Calculated properties

Lithium diffusion via vacancies in LiVSi2O6 clinopyroxene in C2/c (ion charge: 1, path: the easiest that leads in all three directions) was studied in r2SCAN+U on a learned potential's paths, where its 3D migration barrier equals 1.96 eV. Oxygen diffusion via vacancies in Sr3Sn2O7 in Cmcm (ion charge: -2, path: the easiest that leads in all three directions) was studied in r2SCAN on a learned potential's paths, where its 3D migration barrier equals 1.84 eV.